{"formula": "Co4Pt5Sb", "sg": "P4/m, No. 83", "case": "double counting: fixed, kelvin: 600", "xc": "r2SCAN+DMFT at 600 K with a fixed double counting, paramagnetic", "paramagnet's gap by DMFT [eV]": 0.0}
{"formula": "Fe4CoB3", "sg": "I4/mcm, No. 140", "case": "u: 7.1, double counting: fixed, bands: r2scan, kelvin: 600", "xc": "r2SCAN+DMFT at 600 K with U = 7.1 eV and a fixed double counting, paramagnetic", "paramagnet's gap by DMFT [eV]": 0.0, "paramagnet's largest lasting local moment along one axis by DMFT [μB]": 0.59, "largest instantaneous local moment along one axis by DMFT [μB]": 1.83}
{"formula": "CoPd2Te2", "sg": "Ibam, No. 72", "case": "double counting: fixed, bands: r2scan, kelvin: 600", "xc": "r2SCAN+DMFT at 600 K with a fixed double counting, paramagnetic", "paramagnet's gap by DMFT [eV]": 0.0, "mass enhancement by DMFT": 1.21, "electronic heat capacity coefficient γ by DMFT, per formula unit [mJ/(mol K²)]": 5.3, "paramagnet's largest lasting local moment along one axis by DMFT [μB]": 0.13, "largest instantaneous local moment along one axis by DMFT [μB]": 1.41}
{"formula": "CoRuS4", "sg": "P21/c, No. 14", "case": "double counting: fixed, bands: r2scan, kelvin: 600", "xc": "r2SCAN+DMFT at 600 K with a fixed double counting, paramagnetic", "paramagnet's gap by DMFT [eV]": 0.0}